Calculated properties

Within DFT (r2SCAN), ScGaZnO4 (R3m) (on the lattice of InGaZnO4) is found to have a mean distance to the nearest neighbour of 1.986 Å and a mean distance from the Sc site to its 6 nearest neighbours of 2.162 Å.